compound	symmetry	case	method	remark	result	measured
RbAl6Si2F27	P63/mmc	-	HSE06	-	computed direct band gap 9.37 eV	-
ordered PbZr0.75Ti0.25O3	I4mm, #107	-	r2SCAN	-	STH level depth 1.27 eV; hole self-trapping energy 0.45 eV	-
Ca3PbSe4	P2/c, #13	-	r2SCAN	-	ΔH_f -1.90 eV/atom	-
Ta	Pmma, #51	-	r2SCAN	-	ΔH_f 0.06 eV/atom	-
Co8Fe3Ge4Ti	Pm-3m, #221	(1 1 0) face	r2SCAN	on the TiFeCo4Ge2 side of (110), next to Co and Ti	dissociative chemisorption energy of NH3 with fragments on neighbouring sites at the r²SCAN level -1.86 eV	-
ordered BeGe0.25Si0.75N2	P1, #1	-	r2SCAN, without spin-orbit coupling, over all directions	-	CBM effective mass 0.66 m_e	-
LaY23UMo3O48	P1	-	r2SCAN	-	atomic volume 13.7 A^3/atom	-
PdAs2	Pa-3	-	r2SCAN+rVV10	-	mass per unit volume 7.86 g/cm³; energy of cohesion 3.88 eV/atom; density of states at the Fermi level 0.137 per eV per atom	density 7.93 g/cm³ (pyrite, single crystal, calculated from the measured unit cell)
N27PtV26	P-6m2, #187	-	r2SCAN	-	mass per unit volume 6.79 g/cm³; energy of cohesion 5.97 eV/atom; density of states at the Fermi level 0.174 per eV per atom	-
Ta2BS2	R-3m	-	PBEsol	-	bulk modulus K 59 GPa	-
ordered Mg0.75Zn0.25Se	I-42m, #121	-	r2SCAN+rVV10	-	shear modulus 19 GPa; E-modulus 52 GPa	-
ordered RuGe0.125Si0.875	Pm-3m, #221	-	r2SCAN	-	shear modulus 117 GPa; E-modulus 307 GPa	-
Mn3O8Pb2	C2/m, #12	-	a learned potential, on slabs that it relaxed and DFT didn't	-	average surface energy of the equilibrium crystal shape from slabs relaxed with a machine-learned potential rather than DFT 0.52 J/m2; area fraction of the dominant facet family in the Wulff shape (MLIP-relaxed slabs, no DFT relaxation) 60 %; equilibrium crystal shape (ECS) flatness (slabs relaxed by ML potential, not DFT) 3.45; Wulff shape elongation (MLIP-relaxed slabs, no DFT relaxation) 1.07; ECS sphericity from MLFF-relaxed slabs without DFT relaxation 0.71	-
MgO5Te2	Pbcn, #60	(0 1 1) face	r2SCAN	-	surface energy σ 0.52 J/m2	-
B3HScTa	R-3m, #166	-	r2SCAN	-	atomic volume 9.2 A^3/atom	-
Ba6Bi3KSrTe3	R3, #146	(01-12) face	r2SCAN+rVV10	may be polar	surface energy σ 0.62 J/m2	-
Br2Se3Zn4	I-4m2, #119	-	HSE06	-	computed direct band gap 2.97 eV	-
AlB4Co4	Immm, #71	-	r2SCAN	-	ΔH_f -0.25 eV/atom	-
Co2Pd3	I4/mmm, #139	-	r2SCAN	-	shear modulus 59 GPa; E-modulus 161 GPa	-
Hg7Pd3	Immm, #71	(1 0 0) face, slab: large	r2SCAN	-	oxygen adsorption energy calculated with the r²SCAN functional 1.93 eV; r2SCAN-calculated adsorption energy E_ads for OOH 4.09 eV; r2SCAN adsorption energy of O relative to that of OOH -2.16 eV	-
Ge2Te3	R-3m, #166	-	r2SCAN+D4	-	atomic volume 27.8 A^3/atom	-
Ag32BiO16N15S8	P1	-	r2SCANh	-	magnetic moment per atom 0.00 μB per atom	-
Mg2Cu	Fddd	(112) surface	r2SCAN	-	E_vac − E_F 3.78 eV	-
CaNi2O4	Pbcm, #57	ion: O, by: vacancy, directions: 3	HSE06 (on a learned potential's structures, which DFT didn't relax again where its forces were small, with any size correction from that potential's own relaxations, and in HSE06's lattice)	here with no correction for the supercell's size	V_O diffusion barrier E_mig for transport in all three directions at the HSE06 level 1.85 eV	-
AlMnNb4Si2	I4/mcm, #140	compare: mixture	RPBE	-	volume V from the Hammer–Hansen–Nørskov functional (RPBE) 15.95 A^3/atom; RPBE formation energy -0.458 eV/atom; highest RPBE on-site magnetic moment 2.43 μ_B	-
B3O6Ti	C2/c, #15	-	r2SCAN	-	atomic volume 8.8 A^3/atom	-
CaO4Y2	Fd-3m, #227	-	r2SCANh	-	atomic volume 15.7 A^3/atom	-
Al8As2CsOs8Ru8Ti6	P4/mmm, #123	-	r2SCAN	-	bulk modulus K 119 GPa	-
Hf3Pb2Rh2	I4/mmm, #139	-	r2SCAN	-	mass per unit volume 12.78 g/cm³; energy of cohesion 5.54 eV/atom; density of states at the Fermi level 0.855 per eV per atom	-
Ca4Hf3N10Ta2	C2/m, #12	(1 0 -1) face	r2SCAN	-	surface energy σ 1.04 J/m2	-
KNdTe2	R-3m, #166	-	HSE06	4f moments left out	magnetic moment per atom 0.00 μB per atom	-
B6O12Te	R-3, #148	-	HSE06	-	computed band gap 6.11 eV	-